La₃NS₃ [Pnma, No. 62] by DFT-r2SCAN → lattice thermal conductivity in its best direction at 300 K by the Boltzmann equation in r2SCAN 3.61 W/(m K)